First-principles data

Nb4Ta2AsP5 in No. 8, neutral P vacancy defect (Vac_P) (site 4 of 5), 36-atom cell, μ_i = μ_i(pure element) by PBEsol (remark: doubtful: it includes the strain energy of another functional's geometry) → formation energy 4.54 eV